Crystal  Space group  Method  ε1 at 633 nm  Im(ε) at 633 nm
AlCo2B2  Cmmm  r2SCAN  1.5  12